ordered Hf₀.₅Zr₀.₅S₀.₅Se₁.₅ (P3m1), neutral V(S) (next to 3 Zr), 48-atom cell, from the pure elements
functional: r²SCAN+D3(BJ)
E_form: 4.3 eV